## amorphous indium gallium zinc oxide with an atomic ratio of In:Ga:Zn = 4:2:3, O atom (bonded to 1 Ga and 2 Zn; 2.78 Å from the defect) at an O vacancy holding one H (charge -1; as H on metal; the missing O was bonded to 2 In and 2 Zn; nearest metals In at 1.7 Å, In at 2.1 Å, Zn at 2.3 Å, Zn at 2.3 Å and In at 3.2 Å)
DFT (r2SCAN) results
remark: not checked against measurements; a learned potential made the glass; metals trap two of the electrons, and in HSE06 such forms are almost never as stable as charge +1; without the cell's charged background, about 0.2 eV higher per unit of positive charge; with the core hole its sign may differ
initial-state O 1s core-level shift (CLS) from the mean O binding energy in the defect-free film: -0.54 eV
initial-state contribution to the O 1s binding energy shift, referenced to the same atom with no defect present: -0.15 eV

## TaN (P-62m), cleavage on the (10-10) plane, ε-phase structure, cut between atomic planes 1.50 Å apart, with Ta and N outermost on one side and Ta on the other
PBEsol on rescaled r2SCAN geometries results
remark: not checked against measurements; may be of another magnetic state
unrelaxed cleavage energy (total for both faces): 7.38 J m-2
maximum traction under rigid separation (estimated at the r2SCAN peak-traction opening): 57.7 GPa

## diamond cubic Si (Fd-3m), Se on Si's site next to Sn on Si's site, charge +1, spin 1/2, about C3v symmetry, nucleus: Si with 3 Si at 2.34 Å and 1 Se at 2.51 Å, with the most spin, mean of 3 alike
r2SCAN on HSE06 geometries results
remark: probably depends on the cell's size; the isotropic part lacks core polarization
²⁹Si a_iso: -36.3 MHz
silicon-29 dipolar hyperfine coupling constant (A∥ − A_iso)/2: -14.3 MHz

## monoclinic ZrO₂ (P2₁/c, monoclinic), Ga_Zr–Nb_Zr complex, in its lowest form at each charge
DD-r2SCAN results
remark: the supercell may bias an open shell's anisotropy; not checked against measurements
dΔE_f/dε for (001) in-plane biaxial strain (positive in tension), q = -1, ε_F = 0 at the VBM: 156 meV/%
formation energy strain slope, uniaxial tension ∥ [100], q = -1, E_F − E_VBM = 0: -12 meV/%

## Ru(CH₂CHCH₂)₂(a) → Ru(CH₂CHCH₂)(a) + CH₂CHCH₂(a) on the ruthenium (0001) surface
rev-vdW-DF2 results
remark: this method missed its lab check; close to its periodic image, so may depend on the cell's size
forward barrier E_a,fwd, referenced to the adsorbed reactant: 0.44 eV

## a-Al₂O₃-coated a-InGaZnO₄, O atom (bonded to 1 H at 1.00 Å and 2 Ga at 1.80 to 2.00 Å; bonded to the added H; 2.4 Å into the amorphous InGaZnO4 from the interface) at an O vacancy with added 2 H (charge +4; 1.9 Å into the amorphous InGaZnO4 from the interface) in a stack
r2SCAN ΔSCF on HSE06 geometries results
remark: atoms' shifts narrowly missed their lab check; one small model of the interface; includes a wider rearrangement of the stack; atoms move off their sites; the passivant doesn't stay bonded at the defect
oxygen 1s binding energy minus its average over the interior of the amorphous InGaZnO₄ lacking the defect: 2.66 eV

## pristine (110) surface of rutile SnO₂, ordered monolayer of the thiol C6H5F9S (R-SH → RS* + H*, R = 1H,1H,2H,2H-perfluorohexyl, H* on a surface anion)
BEEF-vdW on rev-vdW-DF2 geometries results
remark: not checked against measurements; sensitive to the slab's thickness; a small difference, which magnifies errors
incremental reaction energy per added molecule (1.86 → 2.33 nm⁻², negative if exothermic): -2.2 eV
incremental reaction energy per added molecule (2.33 → 3.11 nm⁻², negative if exothermic): -1.1 eV

## initial TS of acidic hydrolytic cleavage of the Si–N bond in Si(NH₂)₃–NH₂ (silicon nitride cluster model) by H₃O⁺ in aqueous solution, 1 further explicit water, etchant at 1 mol/L, associative path; at this point: Si-O forms
ωB97M-V/SMD//B3LYP-D4 results
Wiberg bond order (WBO) of the silicon–nitrogen bond to the leaving group: 0.49
IAO charge on the central Si atom: 1.75 e
leaving N atom charge (IAO): -0.77 e
WBI of the forming Si–O bond: 0.18

## polar orthorhombic (Pca21) HfO2 with Sc on 12.5% of the cation sites and compensating vacancies on 3.12% of the O sites, clamped to the polar phase's (001) plane at 0% biaxial strain, in its own lowest orientation, one quasi-random Hf28Sc4O62 cell
r2SCAN+rVV10 results
remark: not checked against measurements
smallest pseudocubic lattice constant: 5.030 Å
pseudocubic lattice parameter b_pc, with a_pc ≤ b_pc ≤ c_pc: 5.055 Å
longest cell edge in the pseudocubic setting: 5.204 Å

## interstitially incorporated Rh in amorphous Si₄O₅N₂, charge +1, mean over cells' lowest sites
DFT (r2SCAN) results
remark: this method missed its lab check; a learned potential made the glass
nearest-neighbor distance of Rh: 2.04 Å

## clean Rh(111) surface, band of the antisymmetric Rh-N stretch of NH2 bonded to two Rh (2 modes per cell) at the reacting site after the step N2H4 → NH2* + NH2* (N2H4 dissociates at its N-N bond), 1.0 nm² cell
r2SCAN+rVV10 results
remark: the product may have lower forms
bond length averaged over the stretching bonds: 2.059 Å
axial component of the bond's Cartesian interatomic force constant: 7.7 eV/Å²

## restructured form of amorphous InGaZnO₄ with OH, subsequently with OH swapped for Cl at 6.9/nm², recoil ejection of ZnCl from the surface, kick along the outward normal to the group ZnCl as a whole with ligands that it shared with its neighbours, which has 3 Zn-O, 1 Zn-Cl and 2 Cl-Zn bonds to the surface and whose Zn lies 1.70 Å below the highest atom, 1.16 nm² cell at 0 K, one trajectory after a recoil of 13.2 eV
r2SCAN molecular dynamics results
remark: a learned potential made the glass
kinetic energy of the ZnCl centre-of-mass motion normal to the surface after 10.25 fs: 12.15 eV
kinetic energy of the ZnCl centre-of-mass motion normal to the surface after 21.63 fs: 10.53 eV
kinetic energy of the ZnCl centre-of-mass motion normal to the surface after 33.74 fs: 9.24 eV
kinetic energy of the ZnCl centre-of-mass motion normal to the surface after 46.46 fs: 8.28 eV
kinetic energy of the ZnCl centre-of-mass motion normal to the surface after 59.17 fs: 7.27 eV
kinetic energy of the ZnCl centre-of-mass motion normal to the surface after 71.74 fs: 6.22 eV

## 4H-SiC (P6₃mc, hexagonal), Ga_Si–Fᵢ complex, 4H polytype, charge 0, on the Si site with 4 C at 1.89 to 1.90 Å
DFT (r2SCAN) results
remark: such values missed their lab check
Si 2p binding-energy shift from the defect-free crystal in the initial-state approximation (average of 2 atoms 3.3 Å from the defect center): -0.15 eV
C 1s binding-energy shift from the defect-free crystal in the initial-state approximation (average of 2 atoms 3.3 Å from the defect center): 0.14 eV
initial-state chemical shift of the silicon 2p binding energy for one atom 3.5 Å from the centre of the defect, referenced to the perfect lattice: 0.02 eV
C 1s binding-energy shift from the defect-free crystal in the initial-state approximation (average of 2 atoms 3.5 Å from the defect center): 0.19 eV

## wurtzite AlN with Zn on 8.33% of the cation sites and Zr on 8.33% of the cation sites, (0001) film at -1% biaxial strain, one quasi-random Al40Zn4Zr4N48 cell, uniform polarization reversal through the layered hexagonal structure
DFT (LDA) results
remark: the same calculation in r2SCAN+rVV10 missed its lab check; real films switch at far lower fields
intrinsic coercive field from the maximum slope of the switching path, forward: 33.4 MV/cm
E_c (intrinsic, max. path slope, backward): 33.7 MV/cm

## diamond (C), Be_C–Si_C complex, in its lowest form at each charge
hybrid DFT (HSE06) results
(0/-1) charge transition level above the VBM at -1.5% hydrostatic volume change: 3.996 eV
(0/-1) charge transition level above the VBM at +1.5% hydrostatic volume change: 3.759 eV
defect level (0/-1) above E_v with -2% biaxial strain in the (001) plane, in the energetically preferred orientation: 4.021 eV
defect level (0/-1) above E_v with +2% biaxial strain in the (001) plane, in the energetically preferred orientation: 3.364 eV
(0/-1) charge transition level above the VBM at -1% strain under uniaxial stress along [110], most favorable defect orientation: 3.954 eV
(0/-1) charge transition level above the VBM at +1% strain under uniaxial stress along [110], most favorable defect orientation: 3.801 eV

## ferroelectric orthorhombic HfO₂, Oᵢ–Oᵢ complex, charge +1, spin 1/2, about C1 symmetry
DD-PBE0 on HSE06 geometries results
remark: this charge is never the stable one; the electron may be partly the host's own
total spin population on the Hf atoms: -0.01 electrons
total spin population on the O atoms: 1.01 electrons

## reaction TiCpCl3* → TiCl3* + (Cp)* on Si-terminated C54-TiSi2(111) precovered with 3.7 N(CH3)2 per nm², 1.36 nm² cell
harmonic transition-state theory on RPBE//rev-vdW-DF2 results
remark: the surface itself rearranges; the layer rearranges into a higher form than its reference, and a lower one may exist; a lower path may have been missed; only an estimate, as no saddle converged; may be too fast, as any rise to the separated fragments isn't counted
base-10 logarithm of the reaction probability per incident gas molecule at 300 °C, if not blocked by the layer: -41.3

## amorphous In-Zn oxide (In:Zn = 5:1), O atom (bonded to 3 In and 1 Zn; 3.86 Å from the defect) at interstitial H (charge +1; as a hydroxyl; nearest metals Zn at 2.5 Å, In at 2.6 Å, In at 2.7 Å, In at 2.9 Å and In at 3.1 Å)
LAK on r2SCAN geometries results
remark: such values missed their lab check; a learned potential made the glass
¹⁷O quadrupolar coupling constant C_Q: -2.89 MHz

## 2H-MoTe₂ (P63/mmc) with 6.25% of the Te atoms replaced by N (1.6×10²¹ cm⁻³), bulk layered crystal, periodic array of neutral dopants, at the undoped r2SCAN+rVV10 lattice, no spin-orbit coupling
r2SCAN on r2SCAN+rVV10 geometries results
remark: not checked against measurements
unfolded valence-band group velocity relative to the undoped host at the one-hole-per-dopant Fermi level: 0.89
retained spectral weight of the unfolded valence band at the energy corresponding to one hole per dopant: 59 %
fraction of valence-band states on N at the Fermi energy set by one hole per dopant: 0.4 %
undoped valence-band weight on the to-be-substituted atom at E_F for a hole density equal to the dopant density: 1.1 %

## (101)-oriented alpha-cristobalite SiO₂ with 4.9 Q3 Si-OH surface sites per nm², band of the torsion of OH bonded to Si (one mode per cell) at the reacting site before the step Si-O-H* + HfCl4 → Si-O-HfCl3* + HCl (earlier: SiCl4 binds at O-H and loses Cl as HCl, then H2O replaces the grafted group's Cl with OH, releasing HCl (three times)), 1.6 nm² cell
r2SCAN+rVV10 results
remark: such values missed their lab check in r2SCAN+rVV10; less sure, as it couples to atoms that were held
harmonic frequency: 505 cm^-1

## tungsten in place of an ruthenium atom in amorphous Ru₄₆W₂₈N₂₆, mean over sites
RPBE on r2SCAN geometries results
remark: not checked against measurements; a learned potential made the glass; only 2 sites gave a value
substitution energy with bulk W and bulk Ru as reference states: -0.46 eV

## hexagonal GaN, Al_Ga–Mn_Ga complex, charge +1, spin 3/2, about C1 symmetry, nucleus: Ga with 4 N at 1.93 to 2.00 Å, 3.21 Å from the atom with the most spin
hybrid DFT (HSE06) results
remark: the isotropic part lacks core polarization
A_iso(⁶⁹Ga): 22.4 MHz
Ga-69 dipolar hyperfine constant A_dip (A∥ = A_iso + 2A_dip): 1.48 MHz

## wurtzite AlN (P63mc), Ga on Al's site next to a vacancy of Al, charge 0, spin 3/2, about Cs symmetry, nucleus: Al with 4 N at 1.87 to 1.89 Å, 1.88 Å from the atom with the most spin, mean of 2 alike
hybrid DFT (HSE06) results
remark: the isotropic part lacks core polarization
²⁷Al isotropic hyperfine coupling constant: -7.39 MHz
b(²⁷Al) = (A_∥ − A_iso)/2: 0.45 MHz

## cyclo[CCHCHCHCH]* on Ir(100)
rev-vdW-DF2 results
remark: this method missed its lab check
E_form using CH₄ gas and H₂ gas as references: 4.09 eV

## amorphous indium gallium zinc oxide with an atomic ratio of In:Ga:Zn = 5:1:6, 90 O atoms, defect-free, quenched sample 6
DFT (r2SCAN) results
remark: not checked against measurements; a learned potential made the glass
O 1s XPS binding energy shift from the all-O average (initial-state approximation, mean of the 5 sites bonded to 1 Ga and 2 Zn): -0.16 eV
average initial-state O 1s binding energy shift of the 4 atoms coordinated by 2 In, 1 Ga and 1 Zn relative to the overall O average: 0.46 eV
O 1s XPS binding energy shift from the all-O average (initial-state approximation, mean of the 3 sites bonded to 2 In and 1 Zn): -0.15 eV
O 1s XPS binding energy shift from the all-O average (initial-state approximation, mean of the 19 sites bonded to 2 In and 2 Zn): 0.01 eV
mean initial-state O 1s BE shift of the 6 atoms with 3 In nearest neighbors (vs. the overall O mean): -0.49 eV
O 1s XPS binding energy shift from the all-O average (initial-state approximation, mean of the 9 sites bonded to 3 In and 1 Zn): 0.01 eV

## HfZrO4 (Pc), La on Zr's site next to Sc on Hf's site, polar orthorhombic phase, Hf and Zr in alternate (001) planes, charge 0, atom: Sc with 7 O at 2.01 to 2.31 Å, part of the defect
DFT (r2SCAN) results
net Bader charge on Sc in the ground state: 2.09 e

## Sc-doped orthorhombic Pbcn Hf₀.₇₅Zr₀.₂₅O₂ with 12.5% of cation sites doped and charge-compensating O vacancies on 3.12% of O sites, stress-free, one quasi-random Hf21Zr7Sc4O62 cell
r2SCAN+rVV10 results
remark: not checked against measurements
energy difference from the polar Pca2_1 phase, E − E(Pca2_1): 98.1 meV per formula unit

## a shorted capacitor of wurtzite Al0.67Sc0.33N (0001) between Mo(110) electrodes, 8 cation planes thick, ordered alloy with zigzag chains of the rarer cation, bcc Mo strained to fit the film, single domain, with Si in place of all the outermost cations at its top interface, polarized away from the top interface
PBEsol on r2SCAN+rVV10 geometries results
remark: not checked against measurements; an interface reacted
Δ(E_CBM − E_F) at the top interface relative to the stoichiometric termination: -0.26 eV

## InGaAs2, recoiling Ga atom, CuAu-ordered zinc blende structure, bonded to 4 As, 144-atom cell at 0 K, kicked along [0.32 -1 -0.62], 23° from pointing at a bonded neighbour, on a line that passes 1.0 Å from the As atom 2.3 Å ahead
r2SCAN molecular dynamics results
remark: not checked against measurements; from the kinematics of one head-on collision with a free atom
minimum hydrogen ion kinetic energy to reach the recoil threshold for any stable defect: 422 eV
minimum helium ion kinetic energy to reach the recoil threshold for any stable defect: 115 eV
minimum boron ion kinetic energy to reach the recoil threshold for any stable defect: 51.0 eV
minimum fluorine ion kinetic energy to reach the recoil threshold for any stable defect: 35.2 eV
minimum argon ion kinetic energy to reach the recoil threshold for any stable defect: 25.6 eV
minimum arsenic ion kinetic energy to reach the recoil threshold for any stable defect: 23.7 eV

## β-Ga₂O₃, clean (010) surface, ordered monolayer of the thiol C8H18S (R-SH → RS* + H*, R = octyl, H* on a surface anion)
optB88-vdW on rev-vdW-DF2 geometries results
remark: this kind of calculation missed its lab check
grafting density giving the lowest per-molecule energy (of 1.46, 2.91 and 4.37): 1.46 molecules/nm²

## interstitial H atom near the interface of Al₀.₅Ga₀.₅N strained in-plane to GaN(0001), 2.7 Å into the GaN from interface 1, the Ga face, (0001), of GaN against Al0.5Ga0.5N, bonded to 1 N at charge +1, bonded to 3 Ga at charge -1
hybrid DFT (HSE06) results
remark: one site in one model; its depth differs with its charge; this method missed its lab check
defect transition level (+1/-1) above E_V of GaN: 2.90 eV
E_CBM(GaN) − ε(+1/-1): 0.31 eV
defect transition level (+1/-1) above E_V of Al₀.₅Ga₀.₅N: 3.30 eV
E_CBM(Al₀.₅Ga₀.₅N) − ε(+1/-1): 0.84 eV

## transition state for formation of Ta(SiCl₃)I₄ and SiCl₃I from TaI₅ and Si₂Cl₆ by homogeneous vapor-phase silylation, singlet path
ωB97X-D3(BJ) results
bond-forming Si···I distance: 2.47 Å
MBO(Si···I) for the bond being formed: 0.98